Crystal, Space group, System, Functional, Remark, Result
Si3N4, P63/m, "cleavage through a sheet of interstitial H in the (10-10) plane, β-Si3N4-type structure, 4.53 H per nm² or 1 per primitive cell of the plane, neutral cell, cut between atomic planes 1.24 Å apart, with Si outermost on both sides", r2SCAN, the guest affects this cut only indirectly, largest atomic magnetic moment (at a rigid opening of 0.25 Å) 0.37 μB; largest atomic magnetic moment (at a rigid opening of 0.45 Å) 0.37 μB; largest atomic magnetic moment (at a rigid opening of 0.65 Å) 0.37 μB; largest atomic magnetic moment (at a rigid opening of 0.9 Å) 0.36 μB; largest atomic magnetic moment (at a rigid opening of 1.4 Å) 0.36 μB; largest atomic magnetic moment (at a rigid opening of 2.2 Å) 0.36 μB
MoP, "P-6m2, no. 187", "freestanding 1.13-nm-thick (11-20)-oriented thin film, 7 atomic planes, ordered array of 5.6 H adatoms per nm² on the upper surface", PBEsol on rescaled r2SCAN geometries, functionals differ widely on its moments, largest atomic magnetic moment 0.21 μB; lowest atomic magnetic moment (negative if opposed to the largest) 0.00 μB; net sum of the atomic magnetic moments (per 15-atom cell) 0.41 μB
HfN, "Fm-3m, no. 225", "unsupported Ø 0.43 nm nanowire with [110] axial orientation, made, modeled as a periodic Hf₂N₂ cell of 4 atoms", r2SCAN, "magnetic here, unlike the bulk, perhaps spuriously", largest atomic magnetic moment 0.34 μB; lowest atomic magnetic moment (negative if opposed to the largest) -0.34 μB; net sum of the atomic magnetic moments (per 4-atom cell) 0.00 μB
Mo, "Im-3m, no. 229", "(100) cleavage through a layer of substitutional Te on Mo sites, Γ_Te = 2.52 nm⁻² (1 per 4 primitive 2D cells), cell charge q = 0, cleaved between atomic planes spaced by 1.58 Å", r2SCAN, r2SCAN probably overstates the clean faces' magnetism, "largest atomic magnetic moment (at a rigid opening of 2.2 Å) 0.57 μB; largest atomic magnetic moment (rigidly separated, far apart) 0.58 μB"
Ru, "P6₃/mmc, no. 194", "(0001) cleavage through a layer of substitutional V on Ru sites, Γ_V = 3.95 nm⁻² (1 per 4 primitive 2D cells), cell charge q = 0, cleaved between atomic planes spaced by 2.13 Å", r2SCAN, r2SCAN probably overstates the clean faces' magnetism, "largest atomic magnetic moment (at a rigid opening of 1.4 Å) 0.99 μB; largest atomic magnetic moment (at a rigid opening of 2.2 Å) 1.14 μB; largest atomic magnetic moment (rigidly separated, far apart) 1.19 μB"
NbAs, "I4₁md, no. 109", "freestanding 0.68-nm-thick (112)-oriented thin film, 6-atomic-layer slab, asymmetric termination, ordered Cl adsorption on the Nb-terminated top side at a coverage of 3.2 × 10¹⁴ atoms/cm²", RPBE on rescaled r2SCAN geometries, functionals differ widely on its moments, largest atomic magnetic moment 0.62 μB; lowest atomic magnetic moment (negative if opposed to the largest) -0.02 μB; net sum of the atomic magnetic moments (per 13-atom cell) 2.03 μB